First-principles data

Formula; Symmetry; Theory; Result
Bi3V2LiO8; Cm; PBE+U; average volume per atom 15 Å3/atom
PtWS2Te2; P-6m2; PBE+D3(BJ); ΔHf 0.0 eV per atom